Calculated properties

At the transition-state theory with Eckart tunneling on r²SCAN-D4//ωB97X-D3(BJ) level, BCl₃ + CH₃SH → BCl₂SCH₃ + HCl (gas-phase protonolysis) (remark: the same calculation in ωB97M-V missed its lab check on rates) shows a log10 of the rate constant in cm³ molecule⁻¹ s⁻¹ (100 °C, high-pressure limit) of -20.4, a log10 of the rate constant in cm³ molecule⁻¹ s⁻¹ (200 °C, high-pressure limit) of -19.0, a log10 of the rate constant in cm³ molecule⁻¹ s⁻¹ (300 °C, high-pressure limit) of -18.1 and a log10 of the rate constant in cm³ molecule⁻¹ s⁻¹ (400 °C, high-pressure limit) of -17.4.
According to transition-state theory with Eckart tunneling on CCSD(T)//ωB97X-D3(BJ), TaF₅ + CH₃CH₂OH → Ta(CH₃CH₂O)F₄ + HF (gas-phase protonolysis) (remark: the same calculation in ωB97M-V missed its lab check on rates; overstated, as the saddle lies below the reactants; its basis overbinds saddles with such heavy atoms, so the barrier is probably too low) has a log10 of the rate constant in cm³ molecule⁻¹ s⁻¹ (100 °C, high-pressure limit) of -12.3, a log10 of the rate constant in cm³ molecule⁻¹ s⁻¹ (200 °C, high-pressure limit) of -12.8, a log10 of the rate constant in cm³ molecule⁻¹ s⁻¹ (300 °C, high-pressure limit) of -13.1 and a log10 of the rate constant in cm³ molecule⁻¹ s⁻¹ (400 °C, high-pressure limit) of -13.3.